First-principles data

PBEsol predicts that Ni9Sn2Sb [I4/mmm] has a mean density of states in a window of roughly ±0.4 eV centred on E$_F$ of 0.873 states/eV per atom.

HSEsol predicts that BaAgF$_5$ [#2] has a calculated widest band gap in the vicinity of the Fermi level of 4.590 eV and a calculated energy gap between occupied and unoccupied states of 3.112 eV.

r2SCAN gives NbMn$_4$P$_2$ [#136] a ΔE$_f$ of -0.37 eV/atom.

PBEsol predicts that neutral H at an interstitial site (H$_{\mathrm{i}}$) in Hf$_2$CrN$_3$ [#71] (30 atoms per supercell) has a maximum atomic displacement in the host lattice of 0.239 angstrom.

r2SCAN gives the (110) surface of TiVCoAl [F-43m] (4.2 Å film) a nearest-neighbor distance averaged over all atoms of 2.395 angstrom, a distance between the top and bottom atomic planes of the slab of 2.556 angstrom and a smallest interatomic separation of 2.279 angstrom.

PBEsol gives a substitutional Fe impurity at the Ni site (Fe$_{\mathrm{Ni}}$) (next to 4 Co, 4 Ir and 4 Ni) in MoIrCo$_3$Ni$_3$ [#115] (substitution level 1/12) a mean density of states in a window of roughly ±0.4 eV centred on E$_F$ of 1.301 states/eV per atom, a DOS spin polarization near E$_F$ of -14.37 %, a total spin moment m$_s$ of the cell of 16.04 Bohr magnetons and a maximum site-projected spin moment of 2.202 Bohr magnetons.

r²SCAN+SOC predicts that MgGa$_2$Al$_2$ (100) [#139] (6.2 Å thick) (remark: doubtful) has an E$_{vac}$ − E$_F$ of 4.45 eV.

PBEsol+DMFT gives a substitutional Ge impurity at the Mn site (Ge$_{\mathrm{Mn}}$) in Heusler MnCo$_2$Si [#225] (substitution level 1/8) a largest long-lived d-shell local moment in the paramagnetic state of 3.323 Bohr magnetons and an instantaneous d-shell moment (maximum over sites) of 3.516 Bohr magnetons.

r²SCAN+rVV10 gives SrZn$_2$Sn$_2$ [#11] a mean density of states in a window of roughly ±0.2 eV centred on E$_F$ of 0.185 states/eV per atom.

r²SCAN+SOC predicts that Si substituting for Al (next to 6 Al, 2 Ir and 5 Pd) in IrPd3Al4 [R3] (1 in 16) (remark: doubtful: it includes the strain energy of another functional's geometry) has a substitution energy of 0.49 eV.

r2SCAN predicts that the (100) surface of Mg2Ir2Si [P4/mbm] (9.1 Å film) has a surface energy σ of 1.94 J m⁻².

BEEF-vdW predicts that a substitutional Co impurity at the Al site (Co$_{\mathrm{Al}}$) in FeSi-type PtAl (substitution level 1/16) (remark: doubtful: it includes the strain energy of another functional's geometry) has a substitution energy of 2.41 eV.

r2SCAN predicts that Ta$_3$Si$_2$ [#127] has a mean density of states in a window of roughly ±0.4 eV centred on E$_F$ of 0.489 states/eV per atom, a Hill-averaged shear modulus G$_H$ of 125.8 GPa, an E$_{VRH}$ of 318.0 GPa, a stiffness matrix element C11 of 385.0 GPa, a stiffness matrix element C12 of 160.8 GPa and a stiffness matrix element C13 of 151.7 GPa.

HSE06 predicts that InBN$_2$ [#122] has a cell length a of 4.486 angstrom, a length of lattice vector c of 7.573 angstrom, a density of 6.696 g/cm³, a nearest-neighbor distance averaged over all atoms of 1.747 angstrom and a smallest interatomic separation of 1.611 angstrom.

r2SCAN gives Pt$_4$Cu$_5$Al (100) [#2] (8.4 Å thick) a mean density of states in a window of roughly ±0.2 eV centred on E$_F$ of 0.364 states/eV per atom.

HSE06 predicts that a substitutional Zr impurity at the Ti site (Zr$_{\mathrm{Ti}}$) in Li$_2$Ag$_2$TiS$_4$ [#121] (substitution level 1/4) has a substitution energy of -0.33 eV.

PBEsol gives a substitutional Cd impurity at the Ga site (Cd$_{\mathrm{Ga}}$) in Sc$_2$Ru$_4$GaAl [#123] (substitution level 1/4) a substitution energy of 1.89 eV.

rVV10 predicts that a sheet of SnCl2 [C2/m] (2 layers) has a CBM depth below vacuum of 4.28 eV.

r2SCAN gives the neutral Pd vacancy (V$_{\mathrm{Pd}}$) (next to 2 Au, 8 Pd and 2 Zn) in Pd$_6$AuZn [#123] (32 atoms per supercell) a mean radial displacement of the defect's first coordination shell (positive outward) of -0.048 angstrom and a maximum atomic displacement in the host lattice of 0.126 angstrom.

mBEEF gives HfWSi [Pnma] a mean density of states in a window of roughly ±0.4 eV centred on E$_F$ of 0.391 states/eV per atom.

HISS+SOC gives PbVAsO$_6$ (11$\bar{2}$0) [#149] (7.5 Å thick) a CBM depth below vacuum of 4.57 eV.

PBEsol gives Ag$_3$Cu$_4$ [#146] a ΔE$_f$ of 0.10 eV/atom.

r²SCAN+D3(BJ)-ATM predicts that the neutral vanadium vacancy (Vac$_{\mathrm{V}}$) in V$_2$W [#139] (supercell of 27 atoms, under vanadium-rich conditions) has a defect formation enthalpy ΔH$_f$ of 3.53 eV.

In experiments on AgAlSe2 (I-42d), the band gap is 2.55 eV (chalcopyrite). HLE17 gives chalcopyrite silver aluminium selenide a calculated widest band gap in the vicinity of the Fermi level of 2.261 eV and a calculated energy gap between occupied and unoccupied states of 2.261 eV.